Compound & Space group & Method & Volume per atom [Å³ per atom] \\
\hline
K2AtBr5 & P-1 & r²SCAN+rVV10 & 37.3 \\
Eu4PdPt3 & Pmm2 & r2SCAN & 24.4 \\
Tl2Pu2Cl7 & Cmmm & r²SCAN+U & 30.9 \\
Y2RhTe & R3m & r²SCAN+rVV10 & 26.2 \\